Calculated properties

Zr3OsB4 (space group Pmmm) by HSE06 hybrid DFT → bulk modulus in HSE06 247 GPa, shear modulus in HSE06 203 GPa, Young's modulus in HSE06 478 GPa